Compound	System	Method	Remark	Result
amorphous InZnO_x (In/Zn = 1/1)	O atom (bonded to 2 In and 2 Zn; 2.76 Å from the defect) at interstitial H (charge -1; as a hydroxyl; nearest metals Zn at 2.5 Å, Zn at 2.7 Å, In at 2.8 Å, In at 2.8 Å and In at 3.0 Å)	r2SCAN	such values missed their lab check; a learned potential made the glass; it may ionize in a larger cell; metals trap two of the electrons, and in HSE06 such forms are almost never as stable as charge +1	¹⁷O quadrupolar coupling constant C_Q -2.15 MHz; η (EFG) 0.53
amorphous 2:3:1 indium-gallium-zinc oxide	O atom (bonded to 3 In and 1 Ga at 1.97 to 2.49 Å), undefected host, quenched structure no. 7	HSE06 on r2SCAN geometries	such values missed their lab check; a learned potential made the glass	¹⁷O quadrupolar coupling constant C_Q -2.05 MHz
amorphous GaZnO_x (Ga/Zn = 1/2)	O atom (bonded to 1 Ga and 3 Zn; 3.99 Å from the defect) at an O vacancy holding one H (charge +1; as H on metal; the missing O was bonded to 1 Ga and 3 Zn; nearest metals Ga at 1.8 Å, Zn at 2.3 Å, Zn at 2.4 Å, Zn at 2.5 Å and Zn at 3.6 Å)	r2SCAN	such values missed their lab check; a learned potential made the glass; the sign means little, as η is near 1	¹⁷O quadrupolar coupling constant C_Q -3.34 MHz; η (EFG) 0.96
amorphous GaZnO_x (Ga/Zn = 2/1)	O atom (bonded to 3 Ga at 1.88 Å), undefected host, quenched structure no. 3	HSE06 on r2SCAN geometries	such values missed their lab check; a learned potential made the glass	¹⁷O quadrupolar coupling constant C_Q 6.01 MHz
amorphous 3:1:1 indium-gallium-zinc oxide	O atom (bonded to 2 In and 2 Ga; 3.83 Å from the defect) at an O vacancy holding two H (charge +2; as one H on metal and a hydroxyl; the missing O was bonded to 2 In and 1 Ga; nearest metals Ga at 1.7 Å, In at 2.3 Å, In at 2.9 Å, In at 3.3 Å and Zn at 3.4 Å)	LAK on r2SCAN geometries	such values missed their lab check; a learned potential made the glass; includes a lasting rearrangement of the glass	¹⁷O quadrupolar coupling constant C_Q 2.77 MHz
amorphous InGaO_x (In/Ga = 1/1)	O atom (bonded to 3 In and 1 Ga; 3.73 Å from the defect) at interstitial H (charge -1; as a hydroxyl; nearest metals Ga at 2.4 Å, Ga at 2.6 Å, Ga at 2.6 Å, In at 2.7 Å and In at 3.4 Å)	r2SCAN	such values missed their lab check; a learned potential made the glass; metals trap two of the electrons, and in HSE06 such forms are almost never as stable as charge +1	¹⁷O quadrupolar coupling constant C_Q -2.10 MHz; η (EFG) 0.10
amorphous 3:1:2 indium-gallium-zinc oxide	O atom (neighbours Ga at 1.85 Å (which has 4 O), Zn at 1.92 Å (3 O), In at 2.05 Å (5 O), Zn at 2.49 Å (6 O); 2.87 Å from the defect) at an O vacancy holding one H (charge +1; as H on metal; the missing O was bonded to 1 In and 2 Zn; nearest metals Zn at 1.9 Å, Zn at 2.0 Å, In at 2.1 Å, In at 3.3 Å and Ga at 3.4 Å)	HSE06 on r2SCAN geometries	such values missed their lab check; a learned potential made the glass	¹⁷O quadrupolar coupling constant C_Q 4.46 MHz; η (EFG) 0.61
amorphous 3:2:1 indium-gallium-zinc oxide	O atom (bonded to 3 In and 1 Zn; 3.02 Å from the defect) at an O vacancy (charge +2; the missing O was bonded to 1 In and 2 Ga; nearest metals Ga at 1.9 Å, Ga at 2.1 Å, In at 2.1 Å, In at 3.3 Å and Ga at 3.5 Å)	LAK on r2SCAN geometries	such values missed their lab check; a learned potential made the glass; includes a lasting rearrangement of the glass	¹⁷O quadrupolar coupling constant C_Q 3.31 MHz
amorphous InZnO_x (In/Zn = 1/2)	O atom (bonded to 3 In and 1 Zn; to 2 In and 1 Zn without the defect; 2.41 Å from the defect) at an O vacancy holding two H (charge +2; as one H on metal and a hydroxyl; the missing O was bonded to 2 In and 1 Zn; nearest metals Zn at 1.9 Å, In at 2.0 Å, In at 2.0 Å, In at 3.2 Å and Zn at 3.9 Å)	r2SCAN	such values missed their lab check; a learned potential made the glass	¹⁷O quadrupolar coupling constant C_Q -4.13 MHz; η (EFG) 0.55
amorphous In-Ga oxide (In:Ga = 1:5)	O atom (bonded to 3 Ga at 1.85 to 1.93 Å), defect-free, quenched sample 4	r2SCAN	such values missed their lab check; a learned potential made the glass	¹⁷O quadrupolar coupling constant C_Q 6.88 MHz; η (EFG) 0.22
amorphous 1:3:6 indium-gallium-zinc oxide	O atom (bonded to 3 Ga; 3.33 Å from the defect) at interstitial H (charge -1; as a hydroxyl; nearest metals Ga at 2.5 Å, Zn at 2.5 Å, In at 3.0 Å, In at 3.0 Å and Ga at 3.0 Å)	r2SCAN	such values missed their lab check; a learned potential made the glass; it may ionize in a larger cell; metals trap two of the electrons, and in HSE06 such forms are almost never as stable as charge +1	¹⁷O quadrupolar coupling constant C_Q 5.79 MHz; η (EFG) 0.27
amorphous InGaZnO4	O atom (bonded to 1 Ga and 3 Zn; 2.88 Å from the defect) at interstitial H (charge +1; as a hydroxyl; nearest metals Zn at 2.6 Å, In at 2.6 Å, Ga at 2.6 Å, In at 2.7 Å and Zn at 2.8 Å)	HSE06 on r2SCAN geometries	such values missed their lab check; a learned potential made the glass; includes a lasting rearrangement of the glass	¹⁷O quadrupolar coupling constant C_Q -2.58 MHz
amorphous Ga2O3	O atom (bonded to 3 Ga; 3.71 Å from the defect) at an O vacancy (charge +2; the missing O was bonded to 3 Ga; nearest metals Ga at 1.9 Å, Ga at 2.1 Å, Ga at 2.4 Å, Ga at 3.5 Å and Ga at 3.5 Å)	r2SCAN	such values missed their lab check; a learned potential made the glass	¹⁷O quadrupolar coupling constant C_Q 5.61 MHz; η (EFG) 0.05
amorphous 2:1:3 indium-gallium-zinc oxide	O atom (bonded to 2 In, 1 Ga and 1 Zn at 1.95 to 2.49 Å), undefected host, quenched structure no. 3	HSE06 on r2SCAN geometries	such values missed their lab check; a learned potential made the glass; the sign means little, as η is near 1	¹⁷O quadrupolar coupling constant C_Q 3.09 MHz
amorphous 4:1:1 indium-gallium-zinc oxide	O atom (bonded to 3 In; 3.65 Å from the defect) at an O vacancy (charge +2; the missing O was bonded to 4 In; nearest metals In at 2.0 Å, In at 2.6 Å, In at 2.6 Å, In at 2.7 Å and In at 3.6 Å)	r2SCAN	such values missed their lab check; a learned potential made the glass; includes a lasting rearrangement of the glass	¹⁷O quadrupolar coupling constant C_Q 4.24 MHz; η (EFG) 0.38
amorphous Ga-Zn oxide (Ga:Zn = 1:1)	O atom (bonded to 2 Ga and 1 Zn; 3.58 Å from the defect) at an O vacancy (charge +2; the missing O was bonded to 2 Ga and 1 Zn; nearest metals Ga at 1.6 Å, Ga at 2.0 Å, Zn at 2.0 Å, Zn at 3.0 Å and Zn at 3.4 Å)	LAK on r2SCAN geometries	such values missed their lab check; a learned potential made the glass; includes a lasting rearrangement of the glass	¹⁷O quadrupolar coupling constant C_Q 5.10 MHz